Calculated properties

| Compound | Case | Functional | Remark | Excess specific resistance relative to the clean boundary [fΩ m²] | ASR (area-specific resistance) [fΩ m²] | Mean electron reflection probability [%] | Landauer–Büttiker conductance per unit area [×10¹⁵ S/m²] |
|---|---|---|---|---|---|---|---|
| Ta in the core of the Σ13 (510)[001] STGB in FCC Cu | substituting for Cu, 3.07 solute atoms per nm² | LAK + Landauer transport | the same calculation in r2SCAN missed its lab check on pure metals' clean boundaries; may not be converged | 0.347 | 0.462 | 34.3 | 0.7407 |